crystal & symmetry & system & functional & result \\
\hline
(110) orthorhombic IrCuAl$_2$ surface & Cmme & 6.5 Å thick & DFT-r2SCAN & density of states within about 0.2 eV of the Fermi level 0.457 states/eV per atom \\
orthorhombic PtPdZn$_2$ & Pmmm & - & DFT-PBE & density of states within about 0.2 eV of the Fermi level 0.197 states/eV per atom; mean Fermi velocity 10.51 10⁵ m/s \\
(11$\bar{2}$0) rhombohedral FePd surface & R$\bar{3}$m & 8.0 Å thick & DFT-PBEsol & density of states within about 0.2 eV of the Fermi level 0.844 states/eV per atom; spin polarisation near the Fermi level -67.03 %; largest spin moment on one atom 3.040 μB \\
orthorhombic Co$_2$Pd & Immm & - & DFT-PBEsol & density of states within about 0.2 eV of the Fermi level 1.109 states/eV per atom; mean Fermi velocity 2.879 10⁵ m/s; spin polarisation near the Fermi level -75.96 %; largest spin moment on one atom 1.757 μB \\
Ni2MnIn & Fm-3m & (110) surface, 6.4 Å film & PW91 & density of states within about 0.2 eV of the Fermi level 0.745 states/eV per atom; spin polarisation near the Fermi level -20.91 %; largest spin moment on one atom 3.729 μB \\
θ-CuGa2 & P4/mmm & (001) surface, 11.5 Å film & DFT (LDA) & density of states within about 0.2 eV of the Fermi level 0.386 states/eV per atom \\
(110) tetragonal MnFePtNi surface & P4mm & 9.5 Å thick & DFT-r2SCAN & density of states within about 0.2 eV of the Fermi level 0.592 states/eV per atom; spin polarisation near the Fermi level -48.34 %; largest spin moment on one atom 4.133 μB \\
BaSi & Cmcm & (100) surface, 7.6 Å film & DFT-PBE & density of states within about 0.2 eV of the Fermi level 0.883 states/eV per atom \\